DFT results

| Formula | Space group | System | Method | Defect formation enthalpy ΔHf [eV] |
|---|---|---|---|---|
| NbPtCu₄ | F-43m, cubic | neutral vacancy on the Pt sublattice, 24-atom cell, from the pure elements | DFT-r2SCAN | 3.59 |
| ZrPtSi | P6₃mc, hexagonal | neutral vacancy on the Si sublattice, 36-atom cell, from the pure elements | PET-OMat-S (machine-learned potential) | 2.60 |
| CaAl₂As₂ | R-3m, rhombohedral | neutral vacancy on the Ca sublattice, 65-atom cell, from the pure elements | MACE-MPA-0 (machine-learned potential) | 2.21 |
| ScRu₂P₂ | I4/mmm, tetragonal | neutral vacancy on the Sc sublattice, 25-atom cell, from the pure elements | DFT-PBEsol | 3.30 |